DFT results

## CH<sub>3</sub>CH(CH)OH on Rh(111)
rev-vdW-DF2 results
remark: some starts fell apart, so it may be short-lived
shortest adsorbate-to-substrate C–Rh bond distance: 2.04 Å
shortest adsorbate-to-substrate O–Rh bond distance: 2.23 Å
length of the longest C-C bond within the adsorbed species: 1.52 Å
d(C–O) in the adsorbate: 1.47 Å